Calculated properties

Within r2SCAN+rVV10 with HSE06 band edges, Cs2O(0001) covered by Sr(10-10) (remark: this method failed a lab check: a barrier's change between two metals on one substrate) is found to have an Ec − EF at the interface of 1.57 eV and an EF − Ev at the interface of 0.69 eV.

amorphous Ti0.9Si0.1O2 on GaN was studied in r2SCAN with hybrid band edges (remark: a learned potential made the glass; this method failed a lab check: barrier for electrons), where its conduction band offset (Ti0.9Si0.1O2 relative to GaN) equals 0.773 eV.